* monocation [BiF₂(H₂O)₅]⁺ in water solution, distorted pentagonal bipyramidal, singlet: ωB97M-V/SMD//B3LYP-D4 with no outer waters Bi–F Wiberg bond index (min) 0.46, largest WBI among the Bi–F bonds 0.49, lowest Bi–OH2 Wiberg bond index 0.14, maximum bismuth–water bond order (Wiberg) 0.25